Q: What does r2SCAN give for Ba2Y2SbAs [No. 63]?
A: The mean distance from Sb to its 4 nearest neighbours is 3.227 Å.

Task: estimate the HSE06 result for Mg4BiSbP2O12 [No. 38].
Answer: mean distance from Sb to its 4 nearest neighbours 2.090 Å

Task: estimate the r2SCAN result for Cs4Mg2Cd2Sb3As [Fmm2].
Answer: mean distance from Sb to its 4 nearest neighbours 2.958 Å

Task: estimate the r2SCAN result for Al8N2P4SbAs [No. 38].
Answer: mean distance from Sb to its 4 nearest neighbours 2.583 Å